Calculated properties

At the MN15-L level, cadmium lead oxide (CdPbO$_3$) (space group R$\bar{3}$) shows a theoretical smallest direct gap of 0.495 eV.